First-principles data

crystal, space group, system, measured, functional, remark, computed band gap [eV]
Ba2ZnIrO6, "R-3m, rhombohedral", -, -, HSE06, -, 1.9
CdIn2GeAs4, "I-42m, tetragonal", -, -, r2SCAN, without spin-orbit coupling, 0.1
Ni4OsTa3Te4, "P2/m, monoclinic", -, -, r2SCAN+rVV10, -, 0.0
Ta7Ge4, C2/m, -, -, r2SCAN, -, 0.0
Ba2In2SnN4, "C2/m, monoclinic", -, -, r2SCAN, -, 0.0
YHfGe2N5, "P2_1/m, monoclinic", -, -, r2SCAN, -, 1.3
Al2CS, "P-3m1, trigonal", -, -, HSE06, -, 3.4
cubic sodium selenoantimonate, "I-43m, cubic", -, -, G0W0 with spin-orbit coupling, -, 2.5
LiMnSi, "P4/nmm, tetragonal", -, -, r2SCAN, -, 0.0
LaBiZnO4, "Pca2_1, orthorhombic", -, -, r2SCAN+rVV10, -, 0.4
TlFeO2, P21, -, -, HSE06, -, 3.1
Mg5(BO3)3F, Pnma, -, -, HSE06, -, 7.3
FeV(BO3)2, "R-3, rhombohedral", -, -, HSE06, -, 2.3
ZrNbGe, "I4/mmm, tetragonal", -, -, r2SCAN, -, 0.0
Be3Sb2P4, "P-1, triclinic", -, -, r2SCAN+rVV10, -, 0.4
Cd3SnP2S2, "P-4, tetragonal", -, -, r2SCAN+rVV10, -, 0.9
Ba3PbTe4, "Pm-3m, cubic", -, -, HSE06 with spin-orbit coupling, -, 0.5
β-boron oxide, "Cmc2_1, orthorhombic", -, B2O3 (amorphous): optical gap = 7.2 eV (UV absorption edge), r2SCAN, -, 9.4
LiAg2F6, "Pc, monoclinic", -, -, HSEsol, -, 1.9
Li2Mg3BiSbTe, "P3m1, trigonal", -, -, HSE06, -, 1.7
Na2NiCoO4, "C2/c, monoclinic", -, -, HSE06, -, 2.1
AsN, P213, -, -, r2SCAN, -, 2.5
GaAlTe2, "Cmc2_1, orthorhombic", -, -, DD-RSH-CAM with spin-orbit coupling, -, 2.6
Ti2V3P5, "C222_1, orthorhombic", -, -, r2SCAN+rVV10, -, 0.0
AuF4, "P2_1/c, monoclinic", -, -, HSE06, -, 1.4
Ti2Se, "P4/nmm, tetragonal", -, -, r2SCAN, -, 0.0
beta-potassium silanide, "Pnma, orthorhombic", -, -, r2SCANh, -, 2.9
GdIBr, "R3m, rhombohedral", -, -, HSE06, -, 0.9
NaOsSb2, "P-1, triclinic", nonmagnetic calculation, -, r2SCAN, -, 0.0
Mn2VO6, "P2_1/c, monoclinic", -, -, r2SCAN+U, -, 0.7
bismuth oxide, "P3, trigonal", -, Bi2O3 (P21/c): band gap = 2.8 eV (approximate), DD-r2SCANH with spin-orbit coupling, -, 3.8
Ba2Mn3CuSb3Te, "P4/nmm, tetragonal", -, -, HSE06, -, 0.8